Simulation summary

* FePd6Cu2 (Fmmm): r2SCAN net magnetic moment 0.54 μB per atom
* Hf3P2 (Pnma): r2SCAN reflectance (450 nm) 43 %, reflectance (550 nm) 50 %, reflectance (633 nm) 51 %, reflectance (650 nm) 52 %
* V2CSe2 (R-3m): r2SCAN+rVV10 net magnetic moment 0.00 μB per atom
* Mo₂OF₈ (C2/m): r2SCAN+U+rVV10 formation energy -2.50 eV per atom
* AgAuSb₄ (P2/m): r2SCAN+rVV10 absorption of a small sphere in water (400 to 700 nm) 5.7 μm²/μm³, absorption of a small sphere in water (700 to 1350 nm) 2.1 μm²/μm³
* SrCdP₂O₇ (P2₁/c): HSE06 calculated band gap 5.68 eV
* Ca₂PdSi (P2₁/m): HSE06 calculated band gap 0.00 eV
* C₁₅H₁₇N₃O₃ (P1̄): r2SCAN+rVV10 mean electron effective mass 33.00 electron masses
* Ce₂Co₃Si₅ (Ibam): r2SCAN mean Bader charge (Ce) 1.47 e, mean Bader charge (Co) -0.70 e, mean Bader charge (Si) -0.17 e
* SbI5Cl6 (P-1): r2SCAN+rVV10 shifted to the HSE06 gap refractive index at 589 nm (at 27° from c) 1.92, refractive index at 589 nm (at 37° from b) 2.53, refractive index at 589 nm (at 30° from a) 2.86
* Pr₂(I₂O₆)(IO₃)₄ (P2₁/c): r2SCAN mean electron effective mass 2.80 electron masses
* Ca₂MnIr₃Ga₄ (P4̄m2): r2SCAN largest spin moment within a sphere 3.80 μB
* Y₄MgCr₃O₁₂ (P1̄): r2SCAN+U gap slope with pressure -11.9 meV/GPa, calculated gap slope with log volume 2.28 eV, calculated least direct gap slope with log volume 2.33 eV, log moment slope with log volume 0.26, hydrostatic bulk modulus 192 GPa
* RhPdSn (P63/mmc): r2SCAN (remark: metallic, and in good metals electrons carry most of the heat) bulk over shear modulus 5.24, longitudinal sound speed 4.44 km/s, transverse sound speed 1.73 km/s, mean sound speed 1.96 km/s, Debye temperature 231 K, minimum lattice thermal conductivity 0.69 W/(m K)
* UP₂S₇ (Fddd): r2SCAN+rVV10 other spins edge below the valence band top 0.74 eV, other spins edge above the conduction band bottom 0.88 eV
* C₅H₁₁Cl₂N₃ (P2₁): r2SCAN+rVV10 elastic constant (C46) 0.4 GPa
* K₃NaHf₂S₆ (C2/m): r2SCAN hole mass (along a) 0.67 m_e, hole mass (along b) 0.93 m_e, hole mass (normal to the ab plane) 7.0 m_e
* RhCuZnIn (F4̄3m): r2SCAN wavelength (dip in reflectance) 440 nm, reflectance (dip in reflectance) 28 %
* Cr₃GaC (Pm3̄m): r2SCAN + spin-orbit coupling orbital moments (spins along a, Cr) -0.006 μB
* TlCr₃Se₅ (C2/m): r2SCAN mean Bader charge (Tl) 0.63 e, mean Bader charge (Cr) 1.26 e, mean Bader charge (Se) -0.88 e
* ScCrF5 (P21/c): r2SCAN+U formation energy -3.58 eV per atom
* HfZr₅Rh₆ (C2/m): r2SCAN states at the Fermi level 0.42 per eV per atom
* LiSrNb₂O₆F (I4̄m2): r2SCAN mean Bader basin volume (Li) 3.7 Å³, mean Bader basin volume (Sr) 15.3 Å³, mean Bader basin volume (Nb) 9.6 Å³, mean Bader basin volume (O) 16.4 Å³, mean Bader basin volume (F) 11.4 Å³
* YZnTe₂ (Amm2): r2SCAN+rVV10 states at the Fermi level 0.20 per eV per atom
* Cu₂FeAsO₆ (P1): r2SCAN+U shifted to the HSE06 gap refractive index at long wavelengths 2.33, electronic permittivity 5.44, refractive index at 589 nm 2.53, birefringence at long wavelengths 0.175, birefringence at 589 nm 0.299, Abbe number 5.8
* YRh2Al (Fm-3m): r2SCAN formation energy -0.92 eV per atom
* YPdSi₂ (Pnma): r2SCAN field gradient Vzz (Y) 2.15 ×10²¹ V/m², field gradient's asymmetry (Y) 0.09, field gradient Vzz (Pd) 2.30 ×10²¹ V/m², field gradient's asymmetry (Pd) 0.19, quadrupole coupling size (Pd) 36.8 MHz, highest NQR line (Pd) 11.0 MHz
* AgAlGeSe₄ (I4̄): r2SCAN+rVV10 shifted to the HSE06 gap calculated onset above band gap 0.08 eV, onset of direct absorption at 10 per μm 2.82 eV, direct absorption at 589 nm 0.00 per μm, efficiency of an ideal solar cell 0.5 μm thick by direct absorption 11.1 %
* BaCu₂Ga₂ (I4/mmm): r2SCAN states at the Fermi level 0.41 per eV per atom
* Cs₃KI₄ (Cmmm): r2SCAN+rVV10 shifted to the HSE06 gap onset of direct absorption at 1 per μm 4.93 eV, calculated onset above band gap 0.02 eV, onset of direct absorption at 10 per μm 5.45 eV, direct absorption at 589 nm 0.00 per μm, efficiency of an ideal solar cell 0.5 μm thick by direct absorption 0.0 %
* Zr2V3Mo (R-3m): r2SCAN calculated band gap 0.00 eV
* Cs₃NiH₅ (P4/mbm): HSE06 calculated band gap 3.13 eV